First-principles data

Q: What does rev-vdW-DF2 give for NSTa (space group R-3m)?
A: The effective mass of electrons is 0.45 m0.

Task: estimate the WC result for GdHS (space group P6_3/mmc).
Answer: effective mass of electrons 0.82 m0

Q: What does HISS give for Ga2S3Sb2Se2Te (space group P1) (remark: doubtful)?
A: The effective mass of electrons is 0.37 m0.

Task: estimate the DFT-r2SCAN result for La5NaS8 (space group I-4).
Answer: effective mass of electrons 0.74 m0

Q: What does MS2 give for NaCaP (space group F-43m)?
A: The effective mass of electrons is 0.63 m0.

Q: What does r2SCAN+D3(BJ) give for CaI6MgV (space group P312) (remark: doubtful)?
A: The effective mass of electrons is 2.93 m0.

Q: What does DFT-r2SCAN give for Cd2HgSeTe2 (space group Cm)?
A: The effective mass of electrons is 0.05 m0.

Task: estimate the r2SCAN+D4+SOC result for F8MgSb2 (space group C2/m) (remark: doubtful).
Answer: effective mass of electrons 1.58 m0

Q: What does DFT-PBEsol give for Li2TaNb5O16 (space group P1)?
A: The effective mass of electrons is 1.42 m0.

Task: estimate the N12 result for ZrW2O8 (space group P-3m1).
Answer: effective mass of electrons 0.84 m0

Q: What does DFT (LDA) give for GePbS6Se2Zr2 (space group Cm)?
A: The effective mass of electrons is 0.45 m0.

Task: estimate the r2SCAN+D4 result for Cl6CsLiTe (space group P312).
Answer: effective mass of electrons 1.97 m0

Task: estimate the DFT-r2SCAN result for RbCdInBr6 (space group P312).
Answer: effective mass of electrons 0.59 m0

Task: estimate the r2SCAN+SOC result for AcCs2LaS2Se2 (space group P2/m).
Answer: effective mass of electrons 0.56 m0

Q: What does r2SCAN-L give for AlAsO4 (space group F-43m)?
A: The effective mass of electrons is 0.53 m0.

Task: estimate the DFT-PBEsol result for CuLa2LiO2Se2 (space group P-4m2).
Answer: effective mass of electrons 0.46 m0

Q: What does DFT-PBEsol give for K4S5Se (space group Cm)?
A: The effective mass of electrons is 0.56 m0.

Task: estimate the vdW-DF2 result for Pb2S2SeSn2Te (space group Cm) (remark: doubtful).
Answer: effective mass of electrons 0.20 m0

Task: estimate the DFT-PBEsol result for Sr3CaAu2Sb2 (space group P-4m2) (remark: doubtful).
Answer: effective mass of electrons 0.13 m0

Task: estimate the DFT-r2SCAN result for BeHPSr (space group P3m1).
Answer: effective mass of electrons 0.59 m0

Q: What does r2SCAN+rVV10 give for S6SnTiZr (space group Cm)?
A: The effective mass of electrons is 0.73 m0.

Q: What does MS1 give for Cl6CsInPb (space group P312)?
A: The effective mass of electrons is 1.35 m0.

Q: What does revTPSS give for Cl4GeNa2 (space group Cmmm) (remark: doubtful)?
A: The effective mass of electrons is 0.73 m0.

Task: estimate the DFT-r2SCAN result for CaLi2Si (space group F-43m).
Answer: effective mass of electrons 0.36 m0